Simulation summary

- SiHCl3 on Cu(111): rev-vdW-DF2 (remark: this method missed its lab check) energy of adsorption (negative = exothermic) -0.37 eV, formation energy E_f with respect to gaseous HCl, SiH4 and H2 -2.79 eV
- 1,3-dimethylimidazol-2-ylidene adsorbed on α-cristobalite SiO2(101) with 2.4 OSiMe3 and 2.4 OH per nm², molecular adsorbate, areal density 0.61 nm⁻²: r2SCAN+rVV10 (remark: not checked against measurements; distant slab atoms move, so it may depend on the cell's size; one of several forms of this termination) adsorption energy, defined as E(adsorbate/surface) − E(surface) − E(free adsorbate) -1.09 eV
- AlEt3 adsorbed on bare cubic TaN(100), distorted, molecular adsorbate, areal density 0.65 nm⁻²: rev-vdW-DF2 (remark: the same calculation in r2SCAN+rVV10 missed its lab check; the thin slab distorts; counts from the monomer, though the vapour can be largely dimers; the surface is metastable, as it has a lower form) adsorption energy, defined as E(adsorbate/surface) − E(surface) − E(free adsorbate) -2.14 eV
- Zr(NEtMe)4 adsorbed on Si(111), with one CH3 on each top Si atom, molecular adsorbate, areal density 0.65 nm⁻²: HSE06-D3//r2SCAN+rVV10 (remark: not checked against measurements) adsorption energy, defined as E(adsorbate/surface) − E(surface) − E(free adsorbate) -0.69 eV
- C2H6 adsorbed on TiN(111), with a full layer of NH in the places of the next N, coverage 1.08 per nm², intact: vdW-DF2 (remark: not checked against measurements; an idealized termination) adsorption energy, defined as E(adsorbate/surface) − E(surface) − E(free adsorbate) -0.22 eV
- SiH4 on clean monoclinic HfO2(001), molecular adsorbate, areal density 0.95 nm⁻²: RPA+rSE@PBEsol//r2SCAN+rVV10 (remark: not checked against measurements; the surface is metastable, as it has a lower form; at best metastable, as a reacted form is lower in r2SCAN+rVV10; a bond of the surface opens) adsorption energy, defined as E(adsorbate/surface) − E(surface) − E(free adsorbate) -1.49 eV
- HCl on clean Au(111), molecular adsorbate, areal density 0.86 nm⁻²: r2SCAN+rVV10 (remark: this method missed its lab check; the real surface's reconstruction is left out) adsorption energy, defined as E(adsorbate/surface) − E(surface) − E(free adsorbate) -0.26 eV
- CH2CO on the silicon-terminated IrSi(011) surface, Miller index referred to axes b < a < c: RPBE//rev-vdW-DF2 (remark: the same calculation in rev-vdW-DF2 missed its lab check) energy of adsorption (negative = exothermic) -1.24 eV, formation energy E_f with respect to gaseous CH4, H2O and H2 2.71 eV
- CH4 adsorbed on Ru(10-11): r2SCAN+rVV10//rev-vdW-DF2 (remark: the same calculation in rev-vdW-DF2 missed its lab check) energy of adsorption (negative = exothermic) -0.27 eV
- BCl3/β-Si3N4(0001) with 6.0 OH and 6.0 NH per nm², molecular adsorbate, areal density 0.67 nm⁻²: ωB97M-V//r2SCAN+rVV10 (remark: not checked against measurements; the surface is metastable, as it has a lower form; a bond of the surface opens) adsorption energy, defined as E(adsorbate/surface) − E(surface) − E(free adsorbate) -1.19 eV
- H2S adsorption on fluorinated bixbyite In2O3(111), F coverage 10.1 nm⁻², molecular adsorbate, areal density 0.56 nm⁻²: rev-vdW-DF2//r2SCAN+rVV10 (remark: not checked against measurements; one of several forms of this termination; a bond of the surface opens) adsorption energy, defined as E(adsorbate/surface) − E(surface) − E(free adsorbate) -1.04 eV
- (3-aminopropyl)triethoxysilane adsorbed on amorphous Al2O3 with 7.2 OH per nm², molecular adsorbate, areal density 0.45 nm⁻²: ωB97M-V//r2SCAN+rVV10 (remark: not checked against measurements; one small patch, and a learned potential made the glass; the surface is metastable, as it has a lower form) adsorption energy, defined as E(adsorbate/surface) − E(surface) − E(free adsorbate) -2.42 eV
- acetic acid adsorbed on Ge(100)-(2×1), with one H on each dimer atom, molecular adsorbate, areal density 0.78 nm⁻²: RPBE-D3//r2SCAN+rVV10 (remark: not checked against measurements) adsorption energy, defined as E(adsorbate/surface) − E(surface) − E(free adsorbate) -0.29 eV
- CH3F on tetragonal MoSi2(112) with Si termination: optB88-vdW//rev-vdW-DF2 (remark: the same calculation in rev-vdW-DF2 missed its lab check) energy of adsorption (negative = exothermic) -0.26 eV, formation energy E_f with respect to gaseous CH4, HF and H2 0.81 eV
- TiCl4 on clean Ir(111), molecular adsorbate, areal density 0.98 nm⁻²: r2SCAN+rVV10 (remark: this method missed its lab check) adsorption energy, defined as E(adsorbate/surface) − E(surface) − E(free adsorbate) -2.36 eV
- CoCp(CO)2 adsorbed on bare AlN(10-10), coverage 1.08 per nm², intact: RPBE-D3//r2SCAN+rVV10 (remark: not checked against measurements) adsorption energy, defined as E(adsorbate/surface) − E(surface) − E(free adsorbate) -3.02 eV
- adsorbed HBr on Al/Sc-terminated Al3Sc(111): RPBE//rev-vdW-DF2 (remark: the same calculation in rev-vdW-DF2 missed its lab check; some starts fell apart, so it may be short-lived) energy of adsorption (negative = exothermic) -0.03 eV
- SiH3(NiPr2) on hydroxylated anatase TiO2(001) with 4.7 terminal OH per nm², molecular adsorbate, areal density 0.78 nm⁻²: ωB97M-V//r2SCAN+rVV10 (remark: not checked against measurements; the real surface's reconstruction is left out) adsorption energy, defined as E(adsorbate/surface) − E(surface) − E(free adsorbate) -0.82 eV
- I-precovered Mo(110) (6.2 I per nm²) with adsorbed Si2H6, periodic surface cell of 1.12 square nanometres: r2SCAN+rVV10//rev-vdW-DF2 (remark: the same calculation in rev-vdW-DF2 missed its lab check on clean surfaces; it may split as it lands) energy of adsorption (negative = exothermic) -0.34 eV
- O-precovered Rh(111) (9.9 O per nm²) with adsorbed O3, periodic surface cell of 1.01 square nanometres: RPBE//rev-vdW-DF2 (remark: the same calculation in rev-vdW-DF2 missed its lab check on clean surfaces; the layer rearranges into a higher form than its reference, and a lower one may exist; it may split as it lands; the search may have missed a lower arrangement of the layer) energy of adsorption (negative = exothermic) -0.27 eV
- NH3 on clean Ti(0001), molecular adsorbate, areal density 0.84 nm⁻²: vdW-DF2 (remark: the same calculation in r2SCAN+rVV10 missed its lab check) adsorption energy, defined as E(adsorbate/surface) − E(surface) − E(free adsorbate) -1.05 eV
- SiH2F2 adsorbed on Ni/Si-terminated NiSi(111): rev-vdW-DF2 (remark: this method missed its lab check) energy of adsorption (negative = exothermic) -0.27 eV, formation energy E_f with respect to gaseous HF, SiH4 and H2 -2.74 eV